Calculated properties

When CaSnO2H2Br2 (P3m1) is calculated with DFT (r2SCAN), the formation energy is -1.56 eV/atom.
We ran DFT (r2SCAN) on CuZr3N (Cmcm) and found that its bulk modulus is 153 GPa.
We ran DFT (r2SCAN) on Mo3Ta2Hf (P4/mmm) and found that its states at the Fermi level per eV per atom of its element (Hf 5d) is 0.81, its states at the Fermi level per eV per atom of its element (Ta 5d) is 0.57 and its states at the Fermi level per eV per atom of its element (Mo 4d) is 1.16.
We ran r²SCAN+rVV10 on AuK4HCl2 (P2/m) and found that its formation energy is -1.22 eV/atom.